Computed values

Crystal	Symmetry	Case	Method	Remark	Enthalpy of formation [eV atom⁻¹]	measured
tetragonal Pu$_{2}$Rh$_{2}$In	P4/mbm	-	LDA	doubtful: it includes the strain energy of another functional's geometry	-0.53	-
tetragonal Zn$_{2}$SiO$_{4}$	I$\bar{4}$2m	-	LDA	doubtful: it includes the strain energy of another functional's geometry	-2.26	Zn2SiO4 (R-3): formation enthalpy -1643.1 kJ/mol (298 K)
monoclinic Zr$_{4}$Ru$_{3}$PtGe$_{4}$	Pm	-	r2SCAN	-	-0.88	-
CaPb2Te3	Immm	-	HSE06	-	-0.92	-
rhombohedral Au$_{8}$Al$_{3}$	R$\bar{3}$c	-	optPBE-vdW	doubtful: it includes the strain energy of another functional's geometry	-0.27	-
monoclinic Mg$_{2}$VBr$_{6}$	C2/m	free-standing 2D crystal, 1-layer	r2SCAN	doubtful: it includes the strain energy of another functional's geometry	-1.69	-
tetragonal Mg$_{3}$Ag$_{4}$Al	I4/mmm	-	PBEsol	-	-0.24	-
tetragonal PbAl$_{2}$S$_{4}$	P4/nbm	-	mBEEF	doubtful: it includes the strain energy of another functional's geometry	-1.09	-
Li2BaSiTe4	I-42m	-	HSE06	-	-1.04	-
orthorhombic Ag$_{2}$BiO$_{3}$	Pnn2	-	LDA	doubtful: it includes the strain energy of another functional's geometry	-0.74	-
Hg4Zn3Cd3S6Te4	Cm	-	LDA	doubtful: it includes the strain energy of another functional's geometry	-0.38	-
hexagonal TlBr	P6$_{3}$/mmc	-	r2SCAN	-	-1.04	TlBr (Pm-3m): formation enthalpy -173.2 kJ/mol (298.15 K)
monoclinic ordered Ba$_{2}$Al$_{0.5}$In$_{0.5}$SnAs	Pm	-	PBEsol	-	-0.73	-
hexagonal Nb$_{3}$S$_{4}$	P6$_{3}$/m	-	PET-MAD-S 1.6 (machine-learned potential)	-	-1.34	-
A15 W$_{3}$Si	-	-	r2SCAN	-	-0.05	-
trigonal ordered Hf$_{0.2}$Ti$_{0.8}$S$_{0.8}$Se$_{1.2}$	P3m1	-	r²SCAN-L	doubtful: it includes the strain energy of another functional's geometry	-1.36	-
rhombohedral YZrTiNi$_{9}$	R3m	-	HSE06	-	-0.27	-
monoclinic HgSn$_{3}$SbAs	P2$_{1}$/m	-	PBEsol	-	-0.02	-
orthorhombic TaO$_{2}$I	Cmcm	-	r²SCAN+D3(BJ)	-	-2.46	-
Y6Ga2SeS11	Cm	-	HSE06	-	-1.94	-
orthorhombic Sr$_{2}$MgSb$_{2}$	Cmc2$_{1}$	-	PBEsol	-	-0.93	-
orthorhombic Ca$_{3}$VN$_{3}$	Cmcm	-	PBEsol	-	-1.15	-
orthorhombic Ba$_{2}$MgP$_{2}$	Cmc2$_{1}$	-	BEEF-vdW	doubtful: it includes the strain energy of another functional's geometry	-1.04	-
Li2ScInTe4	Fdd2	-	PET-OMAD-S (machine-learned potential)	-	-0.83	-
monoclinic W$_{4}$SnS$_{10}$	Cm	free-standing 2D crystal, 1-layer	r²SCAN+rVV10	doubtful: it includes the strain energy of another functional's geometry	-0.69	-
tetragonal V$_{5}$W$_{3}$Pd$_{4}$	I4mm	-	r2SCAN	-	-0.04	-
orthorhombic Fe$_{2}$CoNi$_{5}$	Cmmm	-	PET-OMat-S (machine-learned potential)	-	-0.08	-
Y3IrCuNiAl3	P-6	-	SevenNet-0 (machine-learned potential)	-	-0.68	-
cubic Y$_{4}$PoTe$_{3}$	Pm$\bar{3}$m	-	rev-vdW-DF2	-	-1.25	-
BaAg2	P6/mmm	-	LDA	doubtful: it includes the strain energy of another functional's geometry	-0.20	-
tetragonal MgInSnBi	P4mm	-	LDA	doubtful: it includes the strain energy of another functional's geometry	-0.05	-
Mg2In4AlZnSn4	I222	-	PET-MAD-S 1.6 (machine-learned potential)	-	0.01	-